crystal & symmetry & system & method & ΔE$_{c}$ relative to CdTe (HSE06, most stable surface) [eV] & VBO for holes coming from CdTe (HSE06, most stable face) [eV] & lowest carrier injection barrier from CdTe calculated with the HSE06 hybrid functional [eV] \\
\hline
calcium tin fluoride (CaSnF$_{6}$) & R$\bar{3}$ & (01$\bar{1}$2) surface, against: CdTe & band alignment (HSE06, as a correction to r²SCAN+rVV10) & 0.21 & 6.09 & 0.21 \\